Calculated properties

Q: What does r2SCAN+rVV10 give for SnLi2Te3 [Cmc2_1]?
A: The mass per unit volume is 4.41 g cm⁻³, the formation energy ΔE_cp relative to the most competing phases is 32 meV atom⁻¹ and the crystal binding energy relative to isolated atoms is 3.01 eV per atom.

Task: estimate the r2SCAN+rVV10 result for ZnSeF6 [R-3].
Answer: mass per unit volume 3.88 g cm⁻³, formation energy ΔE_cp relative to the most competing phases 13 meV atom⁻¹ and crystal binding energy relative to isolated atoms 3.33 eV per atom